First-principles data

Within PBEsol, cubic Mo4GaSe8 (remark: doubtful: the average over energy may be far from the value at the Fermi level itself, and can even change the other way) is found to have a mean density of states in a window of roughly ±0.4 eV centred on E_F of 0.378 states/eV per atom and an electron spin polarization in an energy window around E_F of -19.92 %.
Within PBE+rVV10L, MoW2S9 in Cmmm is found to have a mean density of states in a window of roughly ±0.4 eV centred on E_F of 0.584 states/eV per atom.
Within PBEsol, Hf3NbO8 in I-42m (-1% uniaxial strain parallel to [001]) (remark: doubtful: the average over energy may be far from the value at the Fermi level itself, and can even change the other way) is found to have a mean density of states in a window of roughly ±0.4 eV centred on E_F of 0.339 states/eV per atom.
LaRu3Si2 in P6/mmm (started as P63/m) was studied in PBEsol, where its mean density of states in a window of roughly ±0.4 eV centred on E_F equals 0.860 states/eV per atom and its total energy with respect to the P6/mmm structure equals 0.98 meV atom⁻¹.
Within LDA, CoAuSe4 in P2_1/c (-2% equibiaxial strain in (001)) is found to have a mean density of states in a window of roughly ±0.4 eV centred on E_F of 0.543 states/eV per atom.
WZr2SnTe8 in Pm (at 4 GPa) was studied in LDA, where its mean density of states in a window of roughly ±0.4 eV centred on E_F equals 0.490 states/eV per atom.
Within PBE, TiTa2Nb5C4 in P3m1 is found to have a mean density of states in a window of roughly ±0.4 eV centred on E_F of 0.514 states/eV per atom.
Within PBEsol, Ge2C in P3m1 is found to have a mean density of states in a window of roughly ±0.4 eV centred on E_F of 0.153 states/eV per atom.